{"compound": "monoclinic ordered MnP0.25As0.75", "space_group": "Pm", "system": "uniaxially strained by +2.4% along [001]", "method": "DFT (PBEsol)", "longest P bond length in the first coordination shell [Å]": 2.497, "mean transverse strain ε_trans [%]": -0.742}